Simulation summary

HSE06 run on α-aluminium oxide in R-3c, defect pair of C replacing O and Y replacing Al, charge +1, spin 1/2, about C1 symmetry, nucleus: O with 1 C at 1.54 Å and 3 Al at 1.88 to 2.07 Å, 1.54 Å from the atom with the most spin (remark: a lower, rearranged state exists) finished: isotropic ¹⁷O hyperfine coupling a = -4.08 MHz, axial ¹⁷O hyperfine coupling b (A∥ = a + 2b) = -7.42 MHz, quadrupole coupling eQVzz/h of ¹⁷O = -8.45 MHz, field-gradient asymmetry η = 0.37, net spin on the atom (in its Voronoi cell) = 0.035 electrons, net p spin on the atom (in its PAW sphere) = 0.019 electrons
HSE06 run on monoclinic zirconium oxide, defect pair of Nb replacing Zr and a H interstitial defect, charge -1, spin 1/2, about C1 symmetry, nucleus: O with 3 Zr at 2.15 to 2.20 Å, 1 H at 2.26 Å and 1 Nb at 2.26 Å, 2.26 Å from the atom with the most spin finished: isotropic ¹⁷O hyperfine coupling a = 2.34 MHz, axial ¹⁷O hyperfine coupling b (A∥ = a + 2b) = -2.12 MHz, net spin on the atom (in its Voronoi cell) = 0.015 electrons, net p spin on the atom (in its PAW sphere) = -0.001 electrons
HSE06 run on polar orthorhombic hafnium dioxide in Pca2₁, defect pair of F replacing O and Si replacing Hf, charge 0, spin 1/2, on the O site with 3 Hf at a mean 2.10 Å, about C1 symmetry, nucleus: O with 1 Si at 1.69 Å and 2 Hf at 2.17 to 2.34 Å, 1.69 Å from the atom with the most spin (remark: this charge is never the stable one; the electron may be partly the host's own) finished: isotropic ¹⁷O hyperfine coupling a = -80.3 MHz, axial ¹⁷O hyperfine coupling b (A∥ = a + 2b) = -11.1 MHz, quadrupole coupling eQVzz/h of ¹⁷O = -3.92 MHz, field-gradient asymmetry η = 0.80, net spin on the atom (in its Voronoi cell) = 0.071 electrons, net s spin on the atom (in its PAW sphere) = 0.009 electrons